Simulation summary

Task: estimate the r2SCAN result for Sc6RuSb2 (space group P-62m).
Answer: absorption cross section per unit volume of a small sphere in water from 400 to 700 nm 14 μm²/μm³ and absorption cross section per unit volume of a small sphere in water from 700 to 1350 nm 7.0 μm²/μm³

Q: What does r2SCAN give for NiPS (space group Pmn21)?
A: The wavelength of the dip in reflectivity is 640 nm and the R_min at the reflectivity dip is 36 %.

Task: estimate the r2SCAN result for CoIrZnAl (space group F-43m).
Answer: mean Bader basin volume V_Bader of Co 12.9 Å3, mean Bader basin volume V_Bader of Ir 23.1 Å3, mean Bader basin volume V_Bader of Zn 10.2 Å3 and mean Bader basin volume V_Bader of Al 5.0 Å3

Q: What does r2SCAN give for Ac2MgNbO6 (space group P21/c)?
A: The Curie temperature is 8.2 K, the MFA critical temperature T_c is 11 K, the Weiss temperature is 11 K, the magnon band width is 9.2 meV, the stiffness constant D in the magnon dispersion E = Dq² is 27 meV Å² and the magnetic exchange stiffness (A_ex) is 0.08 pJ/m.

Q: What does r2SCAN give for MgNiAs (space group Pnma)?
A: The absorption cross section per unit volume of a small sphere in water from 400 to 700 nm is 13 μm²/μm³ and the absorption cross section per unit volume of a small sphere in water from 700 to 1350 nm is 11 μm²/μm³.

Q: What does r2SCAN give for HfMnZn4 (space group F-43m)?
A: The L* is 78, the CIELAB red-green coordinate a* is 3, the CIELAB b* (+ yellow, − blue) is 4 and the CIELAB chroma is 5.

Q: What does r2SCAN give for CaNi2H6 (space group P6/mmm)?
A: The real part of the dielectric function at 633 nm is -0.10 and the ε″(633 nm) is 4.6.

Q: What does r2SCAN give for V6GaSi (space group Pm-3)?
A: The stiffness matrix element C11 is 326 GPa, the stiffness matrix element C12 is 127 GPa and the stiffness matrix element C44 is 64.5 GPa.

Q: What does r²SCAN+rVV10 give for Nb3SeI4Br3 (space group P3m1)?
A: The ΔH_f is -0.9 eV per atom.

Q: What does r2SCAN give for MgIr2Al (space group P4/mmm)?
A: The wavelength of the dip in reflectivity is 680 nm and the R_min at the reflectivity dip is 40 %.

Task: estimate the r²SCAN + SOC result for K2SrThTe4 (space group P2/m).
Answer: magnitude of the valence-band spin splitting 0.00 meV, valence-band spin-splitting coefficient α 0.00 eV Å, conduction-band spin splitting 0.00 meV and spin-splitting coefficient α_CB 0.00 eV Å

Task: estimate the r2SCAN result for VW6Mo (space group P4/mmm).
Answer: ΔH_f -0.1 eV per atom